DFT results

Task: estimate the GGA-PBEsol result for tetragonal hafnia.
Answer: effective mass of electrons 0.84 m₀

Task: estimate the GGA-PBEsol result for orthorhombic PbHg4SeTe4 (space group #44).
Answer: effective mass of electrons 0.26 m₀

Task: estimate the DFT-LDA result for orthorhombic GaB3N4 (space group #44) (under 4 GPa pressure).
Answer: effective mass of electrons 0.42 m₀

Q: What does r2SCAN meta-GGA give for rhombohedral MgPb3S3Se (space group #160)?
A: The effective mass of electrons is 0.28 m₀.

Task: estimate the vdW-DF result for monoclinic PtSnSe3 (space group #12).
Answer: effective mass of electrons 0.31 m₀

Task: estimate the MGGAC result for cubic Rn (space group #225).
Answer: effective mass of electrons 0.34 m₀

Task: estimate the HSE06+D3 result for orthorhombic PbH3Br (space group #36).
Answer: effective mass of electrons 0.38 m₀

Q: What does AM05 give for trigonal Mg4Zn4S7Se (space group #156)?
A: The effective mass of electrons is 0.20 m₀.